formula, case, theory, remark, A_iso(²⁹Si) [MHz], ²⁹Si anisotropic HFCC A_aniso (A∥ = A_iso + 2A_aniso) [MHz]
4H-silicon carbide, "Au replacing Si (AuSi), 4H polytype, charge +1, spin 1, on the hexagonal site of Si, about Cs symmetry, nucleus: Si with 4 C at 1.86 to 1.88 Å, 1.86 Å from the atom with the most spin, mean of 2 alike", r²SCAN on HSE06 geometries, the ground state is unsure; the isotropic part lacks core polarization, 7.57, -0.18